Simulation summary

Formula, Space group, Functional, Volume [Å³/atom]
strontium yttrium sulfide SrYS2, R-3m, PBEsol, 22.9